Calculated properties

the Bethe-Salpeter equation (on r²SCAN's bands) predicts that CsCuF4 (space group I4/mcm) has a binding energy of the lowest singlet exciton by the Bethe-Salpeter equation of 0.859 eV, a height of the first bright exciton above the lowest singlet of 259 meV, a separation of the lowest singlet from the first that isn't dark of 259 meV, a total oscillator strength of the first bright exciton of 4.42 per nm³, a best-polarised oscillator strength of the first bright exciton of 6.6 per nm³ and a height of the lowest singlet exciton above the lowest triplet of 701.3 meV.